2H-WS2 (space group P63/mmc) doped with 2.3×10²¹ cm⁻³ phosphorus occupying 6.25% of the sulfur sites, bulk layered crystal, periodic array of neutral dopants, at the undoped r2SCAN+rVV10 lattice, no spin-orbit coupling by r2SCAN on r2SCAN+rVV10 geometries (remark: not checked against measurements) → energy of the VBM above the Fermi level for the undoped host at the same hole concentration, assuming rigid bands 0.729 eV, density of states at the Fermi energy for a rigid-band model of the pristine host with equal hole density 9.6e+21 per eV per cm³
clean (110)-oriented RuAl surface, surface Ru atom (bonded to 6 Al and 4 Ru, and to F of the adsorbate; level with the adsorbate-free surface's top heavy atom; one of 2 alike) beside reacted SF6 (split into F3S (on Ru), 2 × F (on Al and Ru) and F (on Al)), coverage 1.00 per nm² by r2SCAN on r2SCAN+rVV10 geometries (remark: other products may be lower) → Ru Bader charge (ground state) -1.41 e, Ru Bader charge (core-hole state, incl. hole charge) -1.30 e
α-cristobalite SiO2(101) with 4.9 Si-H per nm², reaction Si-H* + HfCl4 → Si-Cl* + HfHCl3, 1.63 nm² cell by optB88-vdW//r2SCAN+rVV10 (remark: not checked against measurements) → E(adsorbed products) − E(separated reactants) 0.52 eV, reaction energy between isolated reactants and isolated products 1.07 eV, desorption energy E_des of the gas-phase product 0.55 eV
dissociative electron capture by gaseous LuOF to give LuF + O⁻ by ωB97M-V//ωB97X-D3(BJ) (remark: not checked against measurements) → minimum energy thermochemically required for the reaction at 0 K 3.49 eV
Si, substitutional potassium (K_Si) by DFT-HSE06 (remark: not converged with the cell's size) → charge-state transition level (0/−) referenced to the VBM 0.89 eV, charge-state transition level (0/−) under the CBM 0.25 eV
an isolated pair of neutral Sb and Tl atoms, lowest electronic state found, relative to the separate atoms by scalar-relativistic MP2 (remark: not checked against measurements; lacks spin-orbit coupling, which matters here) → interaction energy at a separation of 2 Å 3.291 eV, interaction energy at a separation of 2.2 Å 0.606 eV, interaction energy at a separation of 2.4 Å -0.524 eV, interaction energy at a separation of 2.6 Å -1.042 eV
splitting of CHCHCHC* into CHCHC* + CH* on the mixed cobalt/silicon-terminated CoSi(100) surface by rev-vdW-DF2 (remark: this method missed its lab check) → E_TS − E_IS, with the adsorbed reactant as initial state 1.50 eV
the reaction Ru(Me-amd)2* + O* → Ru(Me-amd)* + CH3NC(CH3)(O)NCH3* on Ru(0001), Me-amd: N,N'-dimethylacetamidinate by harmonic transition-state theory on RPBE//rev-vdW-DF2 (remark: the saddle is only one stage's, and another may be higher; the barrier may be too low, as DFT didn't follow the whole path; DFT didn't follow the whole path) → log10 of the forward rate constant in s⁻¹ at 200 °C, per site at unit coverages -5.3, log10 of the forward rate constant in s⁻¹ at 300 °C, per site at unit coverages -1.9, log10 of the forward rate constant in s⁻¹ at 400 °C, per site at unit coverages 0.6, lg(k_rev/s⁻¹) at 300 °C, site-normalised, unit coverages 5.2
non-polar orthorhombic (Pbcn) Hf0.5Zr0.5O2, clamped to the polar phase's (001) plane at -3% biaxial strain, in its own lowest orientation, one quasi-random Hf16Zr16O64 cell by HSE06 on r2SCAN+rVV10 geometries (remark: not checked against measurements) → top of the occupied states relative to that of the polar orthorhombic Pca2_1 film, anion-aligned -0.46 eV, conduction band minimum relative to that of the polar Pca21 film (aligned at the anions) 0.19 eV
an adlayer of atomic Si on Si/Ti-terminated Ti5Si3(0001), 1.44 nm² cell by rev-vdW-DF2 (remark: lies above a mixture of thinner and denser layers in rev-vdW-DF2) → work function at an adsorbate density of 14.6 nm⁻² 4.75 eV, adsorbate Bader charge, averaged over the adlayer, at 14.6 adsorbates/nm² -0.16 e
NO adsorbed on β-Si3N4(0001) with 6.0 NH2 and 6.0 NH per nm², coverage 0.67 per nm², intact by ωB97M-V//r2SCAN+rVV10 (remark: not checked against measurements) → ΔE_ads (negative means binding) -0.10 eV
amorphous In-Ga-Zn oxide (In:Ga:Zn = 1:3:2), O atom (bonded to 2 In and 1 Zn at 1.92 to 2.11 Å), defect-free, quenched sample 5 by DFT-r2SCAN (remark: such values missed their lab check; a learned potential made the glass) → ¹⁷O quadrupolar coupling constant C_Q 5.34 MHz, quadrupole asymmetry parameter η 0.16